First-principles data

Q: What does r2SCAN give for Ba2MgZn in P4/mmm?
A: The enthalpy of formation is -0.1 eV per atom.

Task: estimate the r²SCAN+U result for triclinic SrZnV(PO$_4$)$_2$ in P$\bar{1}$.
Answer: occupation n_2p per O atom 5.1 and O 2p-band center vs. VBM (occupied states) -5.53 eV